Computed values

NiCu3 (R-3m, #166) by DFT-r2SCAN -> electronic DOS in a window of about ±0.2 eV centered on the Fermi energy 0.488 states/eV per atom
TiO2 (P4_2/nmc, #137) by SCAN -> computed minimum vertical band gap 2.866 eV [observed: TiO2 (anatase, I41/amd): smallest direct gap = 3.5 eV]
NbWCr2N2 (P4mm, #99) by DFT-PBEsol (remark: doubtful: it includes the strain energy of another functional's geometry) -> energy relative to the P4/nmm ordering with 50% unlike pairs -0.944 meV atom⁻¹
Mo2TeSe (P3m1, #156) by rev-vdW-DF2 -> ρ_calc 8.464 g/cm^3, average nearest-neighbor distance 2.614 Å, cell length a 3.256 Å, c 25.54 Å, average Mo-site bond length (first coordination sphere) 2.693 Å
NaSrIn3P4 (P-43m, #215) by DFT-PBE -> cell volume per atom 28 Å^3/atom
LaLuScAlO6 (R3, #146) by MACE-MPA-0 (machine-learned potential) -> cell volume per atom 13 Å^3/atom
Hf4ZrCN4 (R3m, #160) by PET-OMat-S (machine-learned potential) -> elastic stiffness coefficient c44 164.6 GPa, Hill-averaged Poisson ratio 0.249, longitudinal wave velocity of the polycrystalline aggregate 5.976 km/s, aggregate shear-wave velocity V_S 3.456 km/s, θ_D^el 499.6 K
Cd3B2Sn3C2 (P-6m2, #187), +1.6% isotropic strain within the (0001) plane by SevenNet-l3i5 (machine-learned potential) -> energy relative to the unstrained structure 4.222 meV atom⁻¹, mean biaxial stress (tension positive) 2.276 GPa
PbSn3O4, two-dimensional (2D) nanosheet, uniaxial Δa/a_0 = -1.2%, with a the shortest lattice vector by HSE06@PBE -> computed energy gap 3.4 eV
Na3LiS4 (P-6m2, #187) by HSE06@PBE -> computed energy gap 2.2 eV
CdZnTe2 (P4/mmm) by DFT (LDA) -> electronic DOS in a window of about ±0.2 eV centered on the Fermi energy 0.489 states/eV per atom, mean carrier speed at the Fermi energy 5.505 10⁵ m/s
HfZrC2O8 (I-4m2) by HSE06@PBE -> computed minimum vertical band gap 6.928 eV